Calculated properties

| formula | system | functional | equilibrium length of the product's new O-Cl bond [Å] |
|---|---|---|---|
| α-quartz SiO2(0001) slab at a geminal hydroxyl coverage of 9.7 OH/nm² | etch step (*O)SiF3 + Cl2(g) → *OCl + SiClF3(g) (Cl2 breaking the last Si-O back bond; once the site has reacted with 1 HF), periodic slab with a lateral area of 1.44 nm² | r2SCAN+rVV10 | 1.68 |